Cu (No. 225), cleavage fracture on a (100) plane decorated with Sc_Cu substitutional defects, Γ_Sc = 3.92 nm⁻² (1 per 4 primitive 2D cells), cell charge q = 0, cleaved between atomic planes spaced by 1.79 Å | r2SCAN+rVV10 on r2SCAN geometries (remark: not checked against measurements) | change in unrelaxed cleavage energy per Sc atom with respect to the pristine crystal: -0.19 eV | ideal cleavage strength (rigid separation, estimated at the opening where the r2SCAN stress peaks): 23.4 GPa | estimated change in peak cohesive stress (σ_max − σ_max,pure)/σ_max,pure at the r2SCAN peak-traction opening: -7.2 %